Calculated properties

With HSE06, we obtain for Sn on La's site in hexagonal La2O3 (P-3m1) (charge 0, spin 1/2, about C3v symmetry) (remark: this charge is never the stable one) a net unpaired spin on all lanthanum atoms combined of 0.04 electrons, a net unpaired spin on all oxygen atoms combined of 0.52 electrons and a net unpaired spin on all tin atoms combined of 0.44 electrons.